Simulation summary

With r2SCAN+rVV10, we obtain for the magnesium manganese rhodium phosphide MgMn<sub>2</sub>Rh<sub>2</sub>P<sub>4</sub> (#164) a ΔE<sub>f</sub> of -0.54 eV atom⁻¹.